* Tl2Cd2O3(001) in C2/m, monoclinic: r2SCAN+rVV10 ionization energy 5.0 eV
* Rb2PdPt2S4(001) in Fmmm, orthorhombic: r2SCAN+rVV10 ionization energy 3.5 eV
* HgCdO2 in C2/m, (11-1) surface: r2SCAN+rVV10 ionization energy 5.5 eV
* CaYCuI6 in C2, (001) surface: r2SCAN+rVV10 ionization energy 5.8 eV